Computed values

LuFeNSe (space group P4/mmm) | r2SCAN meta-GGA (remark: not the ground state) | density: 8.351 g/cm³ | mean distance to the nearest neighbour: 2.407 Å | lattice constant a: 3.404 Å | lattice constant c: 5.558 Å | mean distance from the Se site to its 6 nearest neighbours: 2.531 Å
RbPtO6I (space group P312) | DFT (PBEsol) | static dielectric constant: 7
Al2B3As3Sb2 (space group Imm2), +3% [010] uniaxial strain | SCAN+rVV10 | density of states within about 0.2 eV of the Fermi level: 0.099 states/eV per atom
C14H20CuF12N2O2 (space group P2/c) | SevenNet-l3i5+D3(BJ) (machine-learned potential) | lowest optical phonon at the zone centre (negative if imaginary): 17.31 cm⁻¹